Computed values

| compound | symmetry | system | theory | remark | result |
|---|---|---|---|---|---|
| ZrScP2 | R-3m, No. 166 | neutral Zr vacancy, 52-atom host supercell | DFT-r2SCAN | - | density of electronic states g(E) within roughly 0.4 eV on either side of the Fermi level 0.288 states/eV per atom |
| Cu3SbS4 | Pmn21 | W substituting for Sb, 1 in 4 | SOGGA | - | density of electronic states g(E) within roughly 0.4 eV on either side of the Fermi level 0.289 states/eV per atom |
| SnZr2 | Pnma, No. 62 | - | WC | - | density of electronic states g(E) within roughly 0.4 eV on either side of the Fermi level 0.898 states/eV per atom |
| AlCr5V6 | C2/m, No. 12 | substitutional Ti on the vanadium site (next to 1 Al, 7 Cr and 6 V), 1-in-12 replacement | r²SCAN-L | - | density of electronic states g(E) within roughly 0.4 eV on either side of the Fermi level 0.995 states/eV per atom |
| InMg7 | C2/m, No. 12 | neutral In-on-Mg antisite defect (next to 12 Mg), 32-atom host supercell | r²SCAN+SOC | - | density of electronic states g(E) within roughly 0.4 eV on either side of the Fermi level 0.388 states/eV per atom |
| NiCu3Te3Se | R3m, No. 160 | - | AM05 | - | density of electronic states g(E) within roughly 0.4 eV on either side of the Fermi level 0.728 states/eV per atom; E_mix (ref. Cu3NiTe4 and Cu3NiSe4, both P-43m) -7.084 meV per atom |
| BiAm | R-3m, No. 166 | substitutional Pb on the Bi site, 1-in-14 replacement | DFT (LDA) | - | density of electronic states g(E) within roughly 0.4 eV on either side of the Fermi level 2.258 states/eV per atom; total spin moment per cell 0.000 μB; largest atomic spin magnetic moment 6.254 μB |
| L12 PdCu3 | Pm-3m | As substituting for Cu, 16.7% As | DFT-HSE06 | - | density of electronic states g(E) within roughly 0.4 eV on either side of the Fermi level 0.254 states/eV per atom |
| Pt2CoHf3Ge3 | Amm2, No. 38 | - | r²SCAN-L | - | density of electronic states g(E) within roughly 0.4 eV on either side of the Fermi level 0.559 states/eV per atom |
| Cu7SrO12 | Im-3, No. 204 | neutral Cu vacancy (4-fold site), 40-atom host supercell | DFT-r2SCAN | - | density of electronic states g(E) within roughly 0.4 eV on either side of the Fermi level 0.546 states/eV per atom |
| Al2Cu2NiIrTi2 | P-4m2, No. 115 | neutral Ni-on-Cu antisite defect (site 2 of 2), 32-atom host supercell | DFT-r2SCAN | - | density of electronic states g(E) within roughly 0.4 eV on either side of the Fermi level 0.557 states/eV per atom |
| PtB | R-3m, No. 166 | - | r²SCAN+SOC | doubtful | density of electronic states g(E) within roughly 0.4 eV on either side of the Fermi level 0.208 states/eV per atom |